{"formula": "CaMg8Cu4", "sg": "C2/m", "case": "neutral Mg vacancy (12-fold site), 26-atom cell, from the pure elements", "xc": "PET-OMat-S (machine-learned potential)", "E_form [eV]": 0.9}
{"formula": "orthorhombic TlGeI3", "sg": "Pnma", "case": "neutral thallium vacancy, 40-atom cell, from the pure elements", "xc": "DFT-HSE06", "remark": "doubtful: it includes the strain energy of another functional's geometry", "E_form [eV]": 2.0}